First-principles data

When a Zn atom (neighbours O at 1.94, 1.98 and 2.08 Å; nearest metal In at 2.83 Å; 5.28 Å from the defect) with the most spin in its sphere at an O vacancy holding one H (charge 0; as H on metal; the missing O was bonded to 1 In and 3 Zn; nearest metals Zn at 1.7 Å, Zn at 1.9 Å, Zn at 2.6 Å, In at 2.7 Å and Ga at 3.2 Å) in a-InGaZnO4 is calculated with LAK on r2SCAN geometries (remark: a learned potential made the glass; this form is never the stable one in HSE06), the s contribution to the local spin moment in the PAW sphere is 0.092 electrons, the α minus β p-electron population in the atom's PAW sphere is 0.071 electrons and the d-orbital spin population in the atom's PAW sphere is 0.000 electrons.